- monoclinic HfO2 (P21/c, monoclinic), F on the O site adjacent to H in an interstitial position: DFT-HSE06 metastable (2+/1+) double donor level above the valence band 5.30 eV, metastable (2+/1+) double donor level below the conduction band 0.39 eV, metastable (1+/0) donor level above the valence band 2.23 eV, metastable (1+/0) donor level below the conduction band 3.45 eV, metastable (0/1−) acceptor level above the valence band 5.64 eV, metastable (0/1−) acceptor level below the conduction band 0.05 eV